gaseous IrCp(N2), name: (cyclopentadienyl)(dinitrogen)iridium by G0W0@ωB97X-D3(BJ)//ωB97X-D3(BJ) (remark: not checked against measurements) -> binding energy of occupied level 13, counted from the highest, with levels of like energy grouped 15.5 eV, binding energy of occupied level 14, counted from the highest, with levels of like energy grouped 15.9 eV, binding energy of occupied level 15, counted from the highest, with levels of like energy grouped 17.9 eV, binding energy of occupied level 16, counted from the highest, with levels of like energy grouped 18.3 eV, binding energy of occupied level 17, counted from the highest, with levels of like energy grouped 20.0 eV, binding energy of occupied level 18, counted from the highest, with levels of like energy grouped 22.9 eV
gaseous Ge(hmds)2, name: bis(bis(trimethylsilyl)amido)germanium by G0W0@ωB97X-D3(BJ)//ωB97X-D3(BJ) -> binding energy of occupied level 13, counted from the highest, with levels of like energy grouped 14.3 eV, binding energy of occupied level 14, counted from the highest, with levels of like energy grouped 14.7 eV, binding energy of occupied level 15, counted from the highest, with levels of like energy grouped 15.0 eV, binding energy of occupied level 16, counted from the highest, with levels of like energy grouped 15.0 eV, binding energy of occupied level 17, counted from the highest, with levels of like energy grouped 16.1 eV, binding energy of occupied level 18, counted from the highest, with levels of like energy grouped 16.6 eV
gaseous SnMe2(SiH3), name: dimethyl(silyl)tin by G0W0@ωB97X-D3(BJ)//ωB97X-D3(BJ) (remark: not checked against measurements) -> binding energy of occupied level 13, counted from the highest, with levels of like energy grouped 22.3 eV
gaseous TMDSO, name: 1,1,3,3-tetramethyldisiloxane by G0W0@ωB97X-D3(BJ)//ωB97X-D3(BJ) (remark: not checked against measurements) -> binding energy of occupied level 13, counted from the highest, with levels of like energy grouped 22.2 eV, binding energy of occupied level 14, counted from the highest, with levels of like energy grouped 22.9 eV, binding energy of occupied level 15, counted from the highest, with levels of like energy grouped 30.3 eV
gaseous MoH2Cl4, name: tetrachlorodihydridomolybdenum by G0W0@ωB97X-D3(BJ)//ωB97X-D3(BJ) (remark: not checked against measurements) -> binding energy of occupied level 13, counted from the highest, with levels of like energy grouped 25.7 eV
gaseous SiFClI, name: chlorofluoroiodosilyl radical by G0W0@ωB97X-D3(BJ)//ωB97X-D3(BJ) (remark: not checked against measurements) -> binding energy of occupied level 13, counted from the highest, with levels of like energy grouped 22.0 eV, binding energy of occupied level 14, counted from the highest, with levels of like energy grouped 26.0 eV, binding energy of occupied level 15, counted from the highest, with levels of like energy grouped 37.7 eV
gaseous ReOCl2, name: dichlorooxorhenium by G0W0@ωB97X-D3(BJ)//ωB97X-D3(BJ) (remark: not checked against measurements) -> binding energy of occupied level 13, counted from the highest, with levels of like energy grouped 15.6 eV, binding energy of occupied level 14, counted from the highest, with levels of like energy grouped 25.5 eV, binding energy of occupied level 15, counted from the highest, with levels of like energy grouped 30.0 eV
gaseous TaCl4(NMe2), name: tetrachloro(dimethylamido)tantalum by G0W0@ωB97X-D3(BJ)//ωB97X-D3(BJ) (remark: not checked against measurements) -> binding energy of occupied level 13, counted from the highest, with levels of like energy grouped 16.7 eV, binding energy of occupied level 14, counted from the highest, with levels of like energy grouped 17.1 eV, binding energy of occupied level 15, counted from the highest, with levels of like energy grouped 21.3 eV, binding energy of occupied level 16, counted from the highest, with levels of like energy grouped 24.1 eV, binding energy of occupied level 17, counted from the highest, with levels of like energy grouped 24.3 eV, binding energy of occupied level 18, counted from the highest, with levels of like energy grouped 25.1 eV
gaseous Ir(OAc), name: (acetato)iridium by G0W0@ωB97X-D3(BJ)//ωB97X-D3(BJ) (remark: not checked against measurements; a ground state's spin is unsure) -> binding energy of occupied level 13, counted from the highest, with levels of like energy grouped 14.0 eV, binding energy of occupied level 14, counted from the highest, with levels of like energy grouped 14.6 eV, binding energy of occupied level 15, counted from the highest, with levels of like energy grouped 16.0 eV, binding energy of occupied level 16, counted from the highest, with levels of like energy grouped 16.3 eV, binding energy of occupied level 17, counted from the highest, with levels of like energy grouped 16.6 eV, binding energy of occupied level 18, counted from the highest, with levels of like energy grouped 18.4 eV
gaseous GaMe(hfac), name: (hexafluoroacetylacetonato)(methyl)gallium by G0W0@ωB97X-D3(BJ)//ωB97X-D3(BJ) (remark: not checked against measurements) -> binding energy of occupied level 13, counted from the highest, with levels of like energy grouped 15.5 eV, binding energy of occupied level 14, counted from the highest, with levels of like energy grouped 15.5 eV, binding energy of occupied level 15, counted from the highest, with levels of like energy grouped 15.5 eV, binding energy of occupied level 16, counted from the highest, with levels of like energy grouped 16.5 eV, binding energy of occupied level 17, counted from the highest, with levels of like energy grouped 16.5 eV, binding energy of occupied level 18, counted from the highest, with levels of like energy grouped 16.6 eV
gaseous HfCl4(OH2), name: aquatetrachlorohafnium by G0W0@ωB97X-D3(BJ)//ωB97X-D3(BJ) (remark: not checked against measurements) -> binding energy of occupied level 13, counted from the highest, with levels of like energy grouped 34.7 eV
gaseous TiCp2Me, name: bis(cyclopentadienyl)(methyl)titanium by G0W0@ωB97X-D3(BJ)//ωB97X-D3(BJ) (remark: not checked against measurements) -> binding energy of occupied level 13, counted from the highest, with levels of like energy grouped 18.0 eV, binding energy of occupied level 14, counted from the highest, with levels of like energy grouped 20.5 eV, binding energy of occupied level 15, counted from the highest, with levels of like energy grouped 22.5 eV, binding energy of occupied level 16, counted from the highest, with levels of like energy grouped 26.9 eV
gaseous PMe2(NHtBu), name: (tert-butylamino)dimethylphosphine by G0W0@ωB97X-D3(BJ)//ωB97X-D3(BJ) -> binding energy of occupied level 13, counted from the highest, with levels of like energy grouped 18.7 eV
gaseous GeMe3(StBu), name: (tert-butanethiolato)trimethylgermane by G0W0@ωB97X-D3(BJ)//ωB97X-D3(BJ) -> binding energy of occupied level 13, counted from the highest, with levels of like energy grouped 16.2 eV, binding energy of occupied level 14, counted from the highest, with levels of like energy grouped 17.9 eV
gaseous SiH2(OMe), name: dihydrido(methoxo)silicon by G0W0@ωB97X-D3(BJ)//ωB97X-D3(BJ) (remark: not checked against measurements) -> binding energy of occupied level 13, counted from the highest, with levels of like energy grouped 31.5 eV
gaseous TMCTS, name: 2,4,6,8-tetramethylcyclotetrasiloxane by G0W0@ωB97X-D3(BJ)//ωB97X-D3(BJ) -> binding energy of occupied level 13, counted from the highest, with levels of like energy grouped 14.4 eV, binding energy of occupied level 14, counted from the highest, with levels of like energy grouped 14.8 eV, binding energy of occupied level 15, counted from the highest, with levels of like energy grouped 15.2 eV, binding energy of occupied level 16, counted from the highest, with levels of like energy grouped 15.6 eV, binding energy of occupied level 17, counted from the highest, with levels of like energy grouped 16.4 eV, binding energy of occupied level 18, counted from the highest, with levels of like energy grouped 18.3 eV